First-principles data

HSE06 on r2SCAN geometries gives a Ga atom (neighbours O at 1.89, 1.94, 2.04 and 2.06 Å; H at 1.59 Å; nearest metal Ga at 3.06 Å; 1.59 Å from the defect) at an O vacancy holding one H (charge +1; as H on metal; the missing O was bonded to 1 In and 2 Ga; nearest metals Ga at 2.0 Å, In at 2.1 Å, Ga at 2.2 Å, Ga at 3.1 Å and In at 3.6 Å) in amorphous 1:4:1 indium-gallium-zinc oxide (remark: such values missed their lab check; a learned potential made the glass) a ⁷¹Ga C_Q of -23.8 MHz and an electric field gradient asymmetry parameter of 0.88.